{"compound": "ScFe2Pd9", "space_group": "P4/mmm", "method": "DFT-r2SCAN", "Sc 3d contribution to N(E_F) in states per eV per Sc atom": 0.24, "Fe 3d contribution to N(E_F) in states per eV per Fe atom": 0.32, "Pd 4d contribution to N(E_F) in states per eV per Pd atom": 0.45}
{"compound": "hexagonal HfZn2", "space_group": "P6_3/mmc", "method": "DFT-r2SCAN", "formation energy per atom [eV atom⁻¹]": -0.29}